First-principles data

According to harmonic transition-state theory on optB88-vdW//rev-vdW-DF2, the reaction (Cp)* → CHCHCHCHCH* on Si-terminated NbSi2(10-12) (remark: the same calculation in rev-vdW-DF2 missed its lab check on barriers) has a log10 of the forward rate constant in s⁻¹ (200 °C) of -0.9, a log10 of the forward rate constant in s⁻¹ (300 °C) of 1.5, a log10 of the forward rate constant in s⁻¹ (400 °C) of 3.1 and a log10 of the backward rate constant in s⁻¹ (300 °C) of -0.5. At the harmonic transition-state theory on r2SCAN+rVV10//rev-vdW-DF2 level, the fragmentation of surface-bound CHC(CH)CH into surface-bound CHCCH and CH on the silicon-terminated (101̄1) face of MoSi₂ in its hexagonal form (remark: the same calculation in rev-vdW-DF2 missed its lab check on barriers; the surface itself rearranges) shows a log10 of the forward rate constant in s⁻¹ (200 °C) of -1.4, a log10 of the forward rate constant in s⁻¹ (300 °C) of 1.2, a log10 of the forward rate constant in s⁻¹ (400 °C) of 3.1 and a log10 of the backward rate constant in s⁻¹ (300 °C, per site at unit coverages) of -0.6. According to harmonic transition-state theory on r2SCAN+rVV10//rev-vdW-DF2, the surface reaction H₂* + Cl* → HCl* + H* on the Si-terminated TaSi₂(101̄2) surface (remark: the same calculation in rev-vdW-DF2 missed its lab check on barriers) has a log10 of the forward rate constant in s⁻¹ (200 °C, per site at unit coverages) of -1.6, a log10 of the forward rate constant in s⁻¹ (300 °C, per site at unit coverages) of 0.3, a log10 of the forward rate constant in s⁻¹ (400 °C, per site at unit coverages) of 1.7 and a log10 of the backward rate constant in s⁻¹ (300 °C, per site at unit coverages) of 9.3. At the harmonic transition-state theory on optB88-vdW//rev-vdW-DF2 level, the reaction Ti(CH3CH(CH3)O)3(CH3C(CH3)O)* → Ti(CH3CH(CH3)O)3* + CH3C(CH3)O* on Si-terminated C49-TiSi2(021) (axes a < c < b) (remark: the same calculation in rev-vdW-DF2 missed its lab check on barriers; the barrier may be too low, as DFT didn't follow the whole path) shows a log10 of the forward rate constant in s⁻¹ (200 °C) of -2.7, a log10 of the forward rate constant in s⁻¹ (300 °C) of -0.2 and a log10 of the forward rate constant in s⁻¹ (400 °C) of 1.6. According to harmonic transition-state theory on RPBE//rev-vdW-DF2, the reaction CH2C(C)O* + O* → CHC(C)O* + OH* on Mo(321) has a log10 of the forward rate constant in s⁻¹ (200 °C, per site at unit coverages) of -1.5, a log10 of the forward rate constant in s⁻¹ (300 °C, per site at unit coverages) of 1.0, a log10 of the forward rate constant in s⁻¹ (400 °C, per site at unit coverages) of 2.8 and a log10 of the backward rate constant in s⁻¹ (300 °C, per site at unit coverages) of 3.6. According to harmonic transition-state theory on rev-vdW-DF2, the reaction CO* → C* + O* on Si-terminated NiSi2(111) (remark: this method missed its lab check on barriers) has a log10 of the forward rate constant in s⁻¹ (200 °C) of -4.0, a log10 of the forward rate constant in s⁻¹ (300 °C) of -1.3, a log10 of the forward rate constant in s⁻¹ (400 °C) of 0.7, a log10 of the backward rate constant in s⁻¹ (300 °C, per site at unit coverages) of 4.8 and a log10 of the reaction probability per collision from the gas (300 °C) of -14.7. According to harmonic transition-state theory on RPBE//rev-vdW-DF2, CH₃CH(CH₃)NC(CH₃)NC(CH₃)CH₃(ads) → CH₃CH(CH₃)NC(CH₃)NC(CH₂)CH₃(ads) + H(ads) on Ni-terminated δ-Ni₂Si(100) (axes b < a < c) has a log10 of the forward rate constant in s⁻¹ (200 °C) of 5.9, a log10 of the forward rate constant in s⁻¹ (300 °C) of 7.0, a log10 of the forward rate constant in s⁻¹ (400 °C) of 7.8, a log10 of the backward rate constant in s⁻¹ (300 °C, per site at unit coverages) of 8.0 and a log10 of the reaction probability per collision from the gas (300 °C) of -8.2. According to harmonic transition-state theory on r2SCAN+rVV10//rev-vdW-DF2, the reaction Al(EtCp)Cl2* → Al(EtCp)Cl* + Cl* on Al/Ni-terminated NiAl(110) (remark: the same calculation in rev-vdW-DF2 missed its lab check on barriers) has a log10 of the forward rate constant in s⁻¹ (200 °C) of 10.6, a log10 of the forward rate constant in s⁻¹ (300 °C) of 11.0, a log10 of the forward rate constant in s⁻¹ (400 °C) of 11.3, a log10 of the backward rate constant in s⁻¹ (300 °C, per site at unit coverages) of 11.0 and a log10 of the reaction probability per collision from the gas (300 °C) of 0.0.